1. cubic NF3 [P2_13]: r²SCAN+rVV10 formation enthalpy -0.56 eV per atom
2. trigonal CuGe3Si [P-3m1]: SCAN formation enthalpy 0.01 eV per atom
3. triclinic ruthenium molybdenum telluride RuMo2Te4 [P-1]: r²SCAN+rVV10 formation enthalpy -0.36 eV per atom
4. monoclinic Al2PON3 [P2_1/m]: DFT (r2SCAN) formation enthalpy -1.59 eV per atom
5. orthorhombic Ir2ZnSn2 intermetallic [Pmmn]: DFT-PBEsol formation enthalpy -0.19 eV per atom
6. tetragonal barium niobium vanadium oxide Ba2NbVO6 [I4/mmm]: r²SCAN+U formation enthalpy -3.16 eV per atom
7. monoclinic zinc hafnium titanium nitride Zn2HfTiN4 [Cc]: DFT (r2SCAN) formation enthalpy -1.07 eV per atom
8. cubic Mg6AsP3 [Ia-3]: DFT (r2SCAN) formation enthalpy -0.81 eV per atom
9. tetragonal niobium sulfide Nb5S4 [I4/m]: DFT (r2SCAN) formation enthalpy -1.02 eV per atom
10. monoclinic Pb7Sb2F20 [P2_1/m]: r²SCAN+rVV10 formation enthalpy -2.56 eV per atom
11. tetragonal LaTe2S [I4_1/amd]: r²SCAN+rVV10 formation enthalpy -1.50 eV per atom
12. orthorhombic Cu2TlSbS4 [C222]: hybrid DFT (HSE06) formation enthalpy -0.30 eV per atom
13. tetragonal zinc tin arsenide Zn2Sn5As8 [P-42m]: r²SCAN+rVV10 formation enthalpy -0.16 eV per atom
14. CeHf2O6 [P-31m]: DFT (r2SCAN) formation enthalpy -3.64 eV per atom
15. rhombohedral tantalum boride Ta5B12 [R-3m]: DFT (r2SCAN) formation enthalpy -0.71 eV per atom
16. GeSi3 [R-3m]: DFT (r2SCAN) formation enthalpy 0.01 eV per atom